hydroxylated (-111) surface of monoclinic ZrO2, with 4.5 bridging OH groups per nm², reaction O-H* + HfCp2Me2 → O-Hf(C5H5)2Me* + CH4 (HfCp2Me2 = bis(cyclopentadienyl)dimethylhafnium), 1.33 nm² surface unit cell, gas-phase pressure of 10 Pa | transition-state theory on rev-vdW-DF2//r2SCAN+rVV10 (remark: this method missed its lab check on sticking probabilities; includes a rearrangement of the surface) | log10 of the net rate per site in s⁻¹, ignoring competing reactions (150 °C) 3.0 | log10 of the net rate per site in s⁻¹, ignoring competing reactions (250 °C) 2.0 | log10 of the net rate per site in s⁻¹, ignoring competing reactions (350 °C) 1.3 | log10 of the net rate per site in s⁻¹, ignoring competing reactions (450 °C) 0.9
wurtzite Zn0.67Mg0.33O with Se on 2.08% of the anion sites, stress-free, one quasi-random Zn32Mg16O47Se cell | DFT-PBEsol (remark: the same calculation in HSE06 missed its lab check) | calculated band gap (counting any defect levels) 1.30 eV
polar orthorhombic ZrO2 (space group 29) with cation-site Mn at 6.25% and compensating O vacancies on 3.12% of the O sublattice, zero external stress, single Zr30Mn2O62 SQS cell, concerted ferroelectric switching by O migration across the cation layers via Pbcm | r2SCAN+rVV10 | mean travel of the anions relative to the cations 0.705 Å | effective charge of an anion over its travel -1.98 e
a-SiBCN (8 at.% H, Si28B24N54C8H10 supercell), reaction Si-N + H2 → Si-H + H-N of one molecule with one Si-N bond, lowest among the bonds of this kind examined | rev-vdW-DF2 on r2SCAN+rVV10 geometries (remark: barely checked against measurements; the glass is a bond-switching model; this glass's gap and easiest reactions may be those of defects; probably about 0.2 eV too low, to judge by coupled cluster on molecules; the molecule may have easier ways to react) | transition-state energy (relative to the free gas and the empty glass) 0.96 eV